t-Hf0.5Zr0.5O2:Tm (P42/nmc) with 12.5% Tm on the cation sublattice and 3.12% charge-compensating V_O on the O sublattice, σ = 0, single SQS configuration, Hf14Zr14Tm4O62 | DFT-LDA (remark: not checked against measurements) | smallest pseudocubic lattice constant: 5.053 Å | intermediate pseudocubic lattice constant: 5.053 Å | longest edge of the pseudocubic cell: 5.072 Å
monoclinic P21/c Hf0.5Zr0.5O2 with 1.56% anion-site C doping and 1.56% of O sites vacant for charge compensation, σ = 0, single SQS configuration, Hf16Zr16CO62 | DFT (PBEsol) (remark: not checked against measurements) | smallest pseudocubic lattice constant: 5.123 Å | intermediate pseudocubic lattice constant: 5.191 Å | longest edge of the pseudocubic cell: 5.299 Å
antipolar orthorhombic (Pbca) Hf0.75Zr0.25O2 with Ga on 12.5% of the cation sites and compensating vacancies on 3.12% of the O sites, stress-free, one quasi-random Hf21Zr7Ga4O62 cell | DFT-LDA (remark: not checked against measurements) | smallest pseudocubic lattice constant: 4.945 Å | intermediate pseudocubic lattice constant: 4.994 Å | longest edge of the pseudocubic cell: 5.142 Å
polar orthorhombic (Pca21) Hf0.5Zr0.5O2, clamped to the polar phase's (101) plane at 0% biaxial strain, in its own lowest orientation, one quasi-random Hf16Zr16O64 cell | r²SCAN+rVV10 (remark: not checked against measurements) | smallest pseudocubic lattice constant: 5.040 Å | intermediate pseudocubic lattice constant: 5.063 Å | longest edge of the pseudocubic cell: 5.250 Å